Simulation summary

With HSE06, we obtain for ThSe2 (space group Pnma) a calculated direct gap Eg^dir of 1.23 eV.

With r2SCAN, we obtain for NaCuS (space group Fddd) a crystallographic density Dx of 3.19 g/cm^3, a decomposition energy ΔEd (compound minus competing phases) of 73 meV per atom and an atomization energy per atom of 3.38 eV/atom.

With r2SCAN+rVV10, we obtain for Ac₃BiSe₃ (space group R3c) a mean atomic volume of 31.4 Å³ per atom.

Calculations on AgLaO₃ (space group Pbcm) with PBE yield a ΔHf of -1.81 eV/atom.

Calculations on YTiGe₃ (space group P6₃/mmc) with optB86b-vdW yield a mean atomic volume of 19.1 Å³ per atom.

Calculations on CoZnGe (space group F4̄3m) with r2SCAN yield a mean atomic volume of 14.3 Å³ per atom.

With r2SCAN, we obtain for KScO₂ (space group R3̄m) an energy required to release solid K₂O of 1.41 eV per formula unit.

With r2SCAN+rVV10, we obtain for Ag₂AuGaF₆ (space group P2₁/c) a mean atomic volume of 13.7 Å³ per atom.

With PBEsol, we obtain for PrInN₂ (space group Pna2₁) a mean atomic volume of 17.9 Å³ per atom.

Calculations on PbCd₂F₆ (space group Immm) with PBE0 yield a calculated direct gap Eg^dir of 6.20 eV, a crystallographic density Dx of 6.92 g/cm^3 and a decomposition energy ΔEd (compound minus competing phases) of 19 meV per atom.

Calculations on U₃Rh₄Ge₄ (space group Immm) with r2SCAN yield a mean atomic volume of 18.1 Å³ per atom.

Calculations on (SO₂)(SOF₂) (space group P1) with r2SCAN+D4 yield a decomposition energy ΔEd (compound minus competing phases) of 36 meV per atom.